DFT-LDA gives Sr<sub>2</sub>AgAl in Fm-3m, no. 225 (remark: without LO-TO splitting) a highest zone-center phonon frequency of 180 cm-1.